## tetragonal ordered Ba0.5Ca0.5HfO3 (space group P4/mmm, No. 123)
DFT-PBEsol results
E_form: -3.38 eV atom⁻¹

## orthorhombic Li12Bi4SO11 (space group Amm2, No. 38)
DFT-r2SCAN results
remark: doubtful: it includes the strain energy of another functional's geometry
E_form: -1.54 eV atom⁻¹

## orthorhombic Mg6SeTe5 (space group Cmmm, No. 65)
DFT (LDA) results
remark: doubtful: it includes the strain energy of another functional's geometry
E_form: -0.85 eV atom⁻¹

## hexagonal ReWTe4 (space group P-6m2, No. 187)
rev-vdW-DF2 results
E_form: 0.10 eV atom⁻¹

## Cs2Co3N2S (space group P6/mmm)
DFT (LDA) results
E_form: 0.33 eV atom⁻¹

## tetragonal Ta2O5 (space group I4/mmm, No. 139)
revTPSS results
remark: doubtful: it includes the strain energy of another functional's geometry
E_form: -2.60 eV atom⁻¹
experiment: Ta2O5 (phase not stated): formation enthalpy = -3.1087 eV/atom

## tetragonal Ca2TiSnO6 (space group P4/mmm, No. 123)
DFT-PBE results
E_form: -2.55 eV atom⁻¹

## trigonal ordered In0.75Ga0.25Se0.75S0.25 (space group P3m1, No. 156)
PBE+D3(BJ) results
E_form: -0.51 eV atom⁻¹